First-principles data

a Σ11(113) grain boundary in Cu with C in hole 1 and C for its roomy atom | LDA (SIESTA, on a learned potential's structure, single-ζ) | specific resistance γR: 1.148 fΩ m²
second configuration of the (21-30) grain boundary in ruthenium | r²SCAN (our DFT code, on a learned potential's structure) | specific resistance γR: 1.038 fΩ m²
Σ13(510) GB of Cu (structure II) | r²SCAN (CP2K, on a learned potential's structure) | specific resistance γR: 0.1459 fΩ m²
S-segregated Σ5(210) boundary in Cu (interstitial position 1) | LDA (SIESTA, unrelaxed, minimal basis) | specific resistance γR: 1.178 fΩ m²
Mo Σ3(112) with C_i at GB site 1 | LDA (CP2K, unrelaxed, basis: double-ζ polarised, mesh ang: 28, reach ang: 12, transmission mesh ang: 130) | specific resistance γR: 1.001 fΩ m²